DFT results

compound & symmetry & system & theory & remark & result \\
\hline
Ca3Pd4Bi2 & C2/m, no. 12 & - & PET-OMat-S (machine-learned potential) & - & formation energy -0.65 eV per atom \\
Ba2EuReO6 & Fm-3m, no. 225 & - & PBEsol+SOC & not the ground state & density of states within about 0.2 eV of the Fermi level 0.625 states/eV per atom; largest spin moment on one atom 6.175 μB; largest orbital moment on one atom, in size 0.608 μB \\
Au3In5Sb & Imm2, no. 44 & (010) face, 7.0 Å thick film & hybrid DFT (HSE06) & - & density of states within about 0.2 eV of the Fermi level 0.354 states/eV per atom \\
V2RhPd2 & I4/mmm, no. 139 & (110) face, 7.6 Å thick film & hybrid DFT (HSE06) & - & computed band gap 0.00 eV \\
MgMnTeSe & Pmm2, no. 25 & - & PBEsol+U+SOC & - & net magnetic moment 1.25 μB per atom \\
Zr5RuCo4 & P4/mmm, no. 123 & (110) face, 4.5 Å thick film & DFT (r2SCAN) & - & work function 3.84 eV \\
PtSbSe & Pmn21 & (010) surface, 10.3 Å film & hybrid DFT (HSE06) & doubtful: it includes the strain energy of another functional's geometry & surface energy 1.29 J/m² \\
AgBS2 & - & (001) thin film, ≈9-Å-thick layer, indices in the ordered crystal's lattice basis & TASK & - & electron affinity 3.52 eV \\
La6IrCo & R-3, no. 148 & (10-10) face, 5.9 Å thick film & optPBE-vdW & - & work function 2.83 eV \\
YRh3P & I4mm, no. 107 & neutral phosphorus self-interstitial, vs. pure elements, 25 atoms/cell & GAM & doubtful: it includes the strain energy of another functional's geometry & formation energy 0.62 eV \\
Sr2OTe & Cmcm, no. 63 & (110) face, 16.2 Å thick film & HISS+SOC & - & ionization potential 4.83 eV \\
HfTi5N5 & C2/m, no. 12 & zirconium at the titanium position (site 1 of 3), 10% Zr-doped & DFT (r2SCAN) & - & lattice constant a 9.721 Å; lattice constant b 4.295 Å; lattice constant c 6.120 Å; mean distance from the doped site to its 4 nearest neighbours 2.226 Å; change in volume per atom 2.234 % \\
Mg2SSe & I-42d & (110) surface, 6.1 Å film & GAM & - & surface energy 0.52 J/m² \\
Cs2TcCl4I2 & I4/mmm & neutral Tc vacancy, 36-atom cell & DFT-PBEsol & - & density of states within about 0.4 eV of the Fermi level 0.615 states/eV per atom \\
Zn2Si2As3Sb & C2, no. 5 & - & DFT-PBEsol & - & computed widest gap near the Fermi level 0.591 eV; computed gap between filled and empty levels 0.591 eV \\
Sr2ZnAsBi & Cmc21 & - & DFT-PBEsol & - & shear modulus (Hill average) 24.38 GPa; Young's modulus (Hill average) 59.70 GPa; Poisson's ratio (Hill average) 0.224; longitudinal speed of sound in a polycrystal 3.439 km/s; transverse speed of sound in a polycrystal 2.051 km/s; elastic Debye temperature 217.4 K \\
Ba2Sr2O3 & Cmm2, no. 35 & - & MACE-MPA-0 (machine-learned potential) & - & transverse speed of sound in a polycrystal 1.669 km/s; elastic Debye temperature 178.6 K \\
ZrPtS3Te & P3m1, no. 156 & - & rev-vdW-DF2 & doubtful: it relaxed to a cell whose proportions differ from the given one's by over 8% & density of states within about 0.4 eV of the Fermi level 0.266 states/eV per atom \\
Co4InS8 & F-43m, no. 216 & (001) face, 14.4 Å thick film & DFT-PBEsol & - & density of states within about 0.2 eV of the Fermi level 0.514 states/eV per atom \\
ErHCl & R-3m, no. 166 & - & rVV10 & - & net magnetic moment 0.89 μB per atom \\
YPtP & P-6m2, no. 187 & (11-20) face, 6.1 Å thick film & v2-sregTM & - & work function 4.07 eV \\
ZrCu2Zn10 & P-1, no. 2 & magnesium at the zinc position (10-fold site), site fraction 1/20 & DFT (LDA) & - & density of states within about 0.4 eV of the Fermi level 0.297 states/eV per atom \\
HfTi2V2N5 & I4/mmm, no. 139 & - & MACE-MPA-0 (machine-learned potential) & - & lowest optical phonon at the zone centre (negative if imaginary) 90.14 cm⁻¹ \\
CaRuB & P4/nmm & neutral Ru vacancy, 24-atom cell & DFT-PBEsol & - & density of states within about 0.4 eV of the Fermi level 0.580 states/eV per atom \\
Mg4LaZn8 & C2/m, no. 12 & - & DFT (r2SCAN) & - & lattice constant a 10.70 Å; lattice constant b 9.345 Å; lattice constant c 5.221 Å \\
Ni6Au2Cu2In5 & P3m1, no. 156 & cobalt at the nickel position (site 2 of 6), site fraction 1/18 & SevenNet-0 (machine-learned potential) & - & substitution energy 0.58 eV \\
B4PAsSb2 & I-42m, no. 121 & neutral antimony-site vacancy, supercell size: 32 atoms & DFT (r2SCAN) & - & mean outward shift of the defect site's first shell of neighbours 0.179 Å; largest shift of a host atom 0.180 Å \\
WMoS2Se2 & Pmc21, no. 26 & two-dimensional (2D) nanosheet, layer number N = 1 & r2SCAN+D3(BJ) & - & hole mass (harmonic mean over directions) 0.489 m_e \\
RuRhAl2 & P4/mmm, no. 123 & - & SG4 & - & density of states within about 0.4 eV of the Fermi level 0.453 states/eV per atom; shear modulus (Hill average) 122.5 GPa; Young's modulus (Hill average) 309.3 GPa; Poisson's ratio (Hill average) 0.263; longitudinal speed of sound in a polycrystal 6.832 km/s; transverse speed of sound in a polycrystal 3.875 km/s \\
SrAg2GaSi & - & (100) thin film, ≈9-Å-thick layer, indices in the ordered crystal's lattice basis & DFT-PBEsol & - & lattice constant a 4.441 Å; lattice constant b 10.31 Å; mean distance to the nearest neighbour 2.615 Å; height between the outermost atoms 6.818 Å \\
ZrTiTe3 & P-1, no. 2 & bromine at the tellurium position (4-fold site), site fraction 1/18 & DFT-PBEsol & - & density of states within about 0.4 eV of the Fermi level 0.704 states/eV per atom \\
V4GaC3 & P63/mmc & - & DFT-PBEsol & - & formation energy -0.61 eV per atom \\